HSE06 on r2SCAN+rVV10 geometries run on 6-layer MoS2 with AbA BcB CaC AbA CaC BcB stacking, stacking order: bottom → top, anions: uppercase (remark: not checked against measurements) finished: V_2 − V_1 (mean electrostatic potential at each layer's atoms, layers numbered from the bottom) = -43.2 mV, V_3 − V_2 (mean electrostatic potential at each layer's atoms, layers numbered from the bottom) = -51.3 mV, V_4 − V_3 (mean electrostatic potential at each layer's atoms, layers numbered from the bottom) = -50.7 mV, V_5 − V_4 (mean electrostatic potential at each layer's atoms, layers numbered from the bottom) = 50.1 mV, V_6 − V_5 (mean electrostatic potential at each layer's atoms, layers numbered from the bottom) = 43.1 mV
optB86b-vdW run on 4-layer GaSe with AbbA CaaC AccA CaaC stacking, stacking order: bottom → top, anions: uppercase (remark: not checked against measurements) finished: V_2 − V_1 (mean electrostatic potential at each layer's atoms, layers numbered from the bottom) = 35.9 mV, V_3 − V_2 (mean electrostatic potential at each layer's atoms, layers numbered from the bottom) = -1.2 mV, V_4 − V_3 (mean electrostatic potential at each layer's atoms, layers numbered from the bottom) = -11.2 mV
rev-vdW-DF2 run on a 6-layer stack of BN in Ab Bc Ca Ab Ca Ab stacking, sites lettered from the bottom, anions in capitals (remark: not checked against measurements) finished: V_2 − V_1 (mean electrostatic potential at each layer's atoms, layers numbered from the bottom) = 163.0 mV, V_3 − V_2 (mean electrostatic potential at each layer's atoms, layers numbered from the bottom) = 143.2 mV, V_4 − V_3 (mean electrostatic potential at each layer's atoms, layers numbered from the bottom) = 135.9 mV, V_5 − V_4 (mean electrostatic potential at each layer's atoms, layers numbered from the bottom) = -132.0 mV, V_6 − V_5 (mean electrostatic potential at each layer's atoms, layers numbered from the bottom) = 102.8 mV